Simulation summary

Within RPBE ΔSCF on r2SCAN+rVV10 geometries, a surface Ru atom (bonded to 6 Al and 4 Ru, and to Cl and Ga of the adsorbate; 0.2 Å above the adsorbate-free surface's top heavy atom) beside reacted GaCl3 (split into ClGa (on Ru) and 2 × Cl (on Al and Ru)) on clean RuAl(110) (at a coverage of 1.00/nm²) (remark: its lab check passed, but had no case like this; other products may be lower) is found to have a XPS chemical shift of Ru 3d5/2 from the substrate component of 0.11 eV.